| Crystal | Symmetry | Case | Functional | Remark | Result |
|---|---|---|---|---|---|
| cubic diamond (C) | - | substitutional vanadium, charge 0, spin 1/2, about D2d symmetry, nucleus: C with 4 C at 1.54 to 1.56 Å, 2.97 Å from the atom with the most spin, mean of 4 alike | HSE06 | - | ¹³C isotropic hyperfine parameter a$_{iso}$ -1.23 MHz; ¹³C anisotropic hyperfine parameter b (A∥ = a + 2b) 0.71 MHz; site spin magnetisation (Voronoi-cell integration) -0.001 electrons; N$_{p}$↑ − N$_{p}$↓ in the atom's PAW sphere -0.001 electrons |
| gas-phase ion-pair formation e⁻ + ZrCl3(dmae) → ZrCl3⁻ + dmae⁺ (rearranged) + e⁻ | - | dmae: 2-dimethylaminoethoxo | ωB97M-V//ωB97X-D3(BJ) | not checked against measurements; a ground state's spin is unsure | thermodynamic threshold (T = 0 K) 8.87 eV |
| Ba-doped polar orthorhombic Hf$_{0.5}$Zr$_{0.5}$O$_{2}$ (Pca2₁) with Ba on 3.12% of cation sites and charge-compensating vacancies on 1.56% of O sites | - | (001) thin film, +1% epitaxial strain, one Zr$_{16}$Hf$_{15}$BaO$_{63}$ SQS supercell, lowest unconstrained path found for ferroelectric switching of 32 f.u. | r2SCAN | not checked against measurements; the path passes a structure below both polar states | ferroelectric switching barrier 29.7 meV per formula unit |
| 4H-SiC | P63mc | Hg on Si's site, 4H polytype, charge +1, spin 3/2, on the hexagonal site of Si, about C3v symmetry, nucleus: Hg with 4 C at 2.18 to 2.19 Å, part of the defect, 2.18 Å from the atom with the most spin | DD-PBE0 on HSE06 geometries | the isotropic part lacks core polarization | Fermi contact hyperfine coupling of ¹⁹⁹Hg -893 MHz; anisotropic ¹⁹⁹Hg hyperfine constant b (A∥ = a + 2b) 0.62 MHz |
| clean Cu(111) | - | Sb atom (bonded to 3 N, and to 2 Cu of the surface) of intact adsorbed Sb(NMe2)3, surface concentration Γ = 1.14 nm⁻² | PBEsol ΔSCF on r2SCAN+rVV10 geometries | its lab check passed, but had no case like this; its calibration, in a metal, may not carry over | Sb 3d5/2 binding energy (referenced to the Fermi level, calibrated to one measured line) 527.99 eV |
| silicon (111) surface, initially bare with a (2×2) adatom and rest-atom structure, with 3.9 × 10¹⁴ Cl atoms/cm² adsorbed | - | reaction Cl(g) → Cl(surface), 1.53 nm² slab cell | r2SCAN+rVV10 | this method missed its lab check on metals | mean ΔE$_{rxn}$ from zero up to this coverage -4.10 eV |
| Si–O bond-breaking reaction of the SiO$_{2}$ model cluster Si(OSiH$_{3}$)$_{2}$F-OSiH$_{3}$ with AcOH in water | - | plus 3 explicit H2O, etchant conc. 1 M, proceeding associatively on a path other than the lowest found | LC-ωPBE-D3(BJ)/SMD//B3LYP-D4 | this method missed its lab check | Gibbs energy of activation at 25 °C taken as the largest increase from the reactants or any preceding minimum 80.2 kJ mol⁻¹ |
| amorphous indium zinc oxide with an atomic In:Zn ratio of 1:2 | - | In atom (bonded to 6 O; 2.98 Å from the defect) at interstitial H (charge -1; as H on metal; nearest metals Zn at 1.8 Å, In at 2.0 Å, Zn at 2.8 Å, Zn at 3.0 Å and In at 3.0 Å) | LAK on r2SCAN geometries | such values missed their lab check, which had only other elements; a learned potential made the glass; usually not the lowest form at this charge | C_Q (e²qQ/h) of ¹¹⁵In -102 MHz |